Within LDA, normal spinel Ga₂MgO₄ (+4.5% biaxial strain in the (001) plane) is found to have an energy relative to the unstrained cell of 24.03 meV/atom and a mean in-plane stress, positive in tension of 8.207 GPa.